M-phase (P21/c) HfO2 (-111) film with 6 layers of metal ions and vacuum on both sides, bare, doped with 1 Ba for Hf and 1 O vacancy per 44 Å² cell, dopants in the outermost cation layer
functional: PBEsol on r2SCAN+rVV10 geometries
remark: the same calculation in r2SCAN+rVV10 missed its lab check
segregation energy from the film's middle (negative if favorable): -3.071 eV per Ba